## VSnSe₂S₂ in No. 156, uniaxial [1-100] strain of -4.5%, laterally clamped
PBE+D3(BJ) results
electronic density of states near the Fermi level (within about 0.2 eV): 0.303 states/eV per atom
spin polarisation near the Fermi level: 64.85 %
maximum spin magnetic moment on a single atom: 1.142 μB
E_strain: 16.91 meV/atom
uniaxial stress (tension positive): -5.821 GPa

## TaWO₄ in No. 187, ε_biax = +1.5% in the (0001) plane
optB86b-vdW results
electronic density of states near the Fermi level (within about 0.2 eV): 0.493 states/eV per atom

## ZrSi in No. 65
PBEsol results
electronic density of states near the Fermi level (within about 0.2 eV): 0.471 states/eV per atom
⟨v_F⟩: 4.692 10⁵ m/s

## Co₂PtNiSi₄ in No. 6
PBE results
electronic density of states near the Fermi level (within about 0.2 eV): 0.314 states/eV per atom

## TaVN₂ in No. 156
PBEsol results
electronic density of states near the Fermi level (within about 0.2 eV): 0.414 states/eV per atom
⟨v_F⟩: 2.634 10⁵ m/s

## Nb₃TiN₄ in No. 187
LDA results
electronic density of states near the Fermi level (within about 0.2 eV): 0.348 states/eV per atom

## ZrWGa6 in C2/m, -1% biaxial strain in the (010) plane
PBE results
electronic density of states near the Fermi level (within about 0.2 eV): 0.378 states/eV per atom
E_strain: 2.309 meV/atom
half-trace of the in-plane stress tensor (compression negative): -2.145 GPa

## HfTa4C5 in C2/m, -1.6% uniaxial strain along [010]
PBE results
electronic density of states near the Fermi level (within about 0.2 eV): 0.269 states/eV per atom

## Ag5CdSn2 in Pmm2, +2% uniaxial strain along [100], other dimensions held
PBEsol results
electronic density of states near the Fermi level (within about 0.2 eV): 0.268 states/eV per atom
E_strain: 2.928 meV/atom
uniaxial stress (tension positive): 2.312 GPa

## TaSbCl in P3m1, at 8 GPa
PBEsol results
electronic density of states near the Fermi level (within about 0.2 eV): 0.429 states/eV per atom
⟨v_F⟩: 5.558 10⁵ m/s

## TaW₇ in No. 10
PBEsol results
electronic density of states near the Fermi level (within about 0.2 eV): 0.401 states/eV per atom

## Ta₂Se₅ in No. 139
r2SCAN+rVV10 results
electronic density of states near the Fermi level (within about 0.2 eV): 0.476 states/eV per atom

## MgRhP₂ in No. 160
SCAN results
electronic density of states near the Fermi level (within about 0.2 eV): 0.501 states/eV per atom
⟨v_F⟩: 4.951 10⁵ m/s

## SrRuO₃ in No. 140
PBE results
electronic density of states near the Fermi level (within about 0.2 eV): 0.453 states/eV per atom
spin polarisation near the Fermi level: -31.85 %
maximum spin magnetic moment on a single atom: 1.270 μB
expt.: SrRuO3 (perovskite, Pnma): ordered moment 1.4 μB (for Ru, neutron diffraction)

## Sn3SiGe4 in P3m1, +3% uniaxial strain along [0001]
r2SCAN+rVV10 results
electronic density of states near the Fermi level (within about 0.2 eV): 0.180 states/eV per atom

## MoPtSe₄ in No. 187
GFN1-xTB (tight binding) results
electronic density of states near the Fermi level (within about 0.2 eV): 0.603 states/eV per atom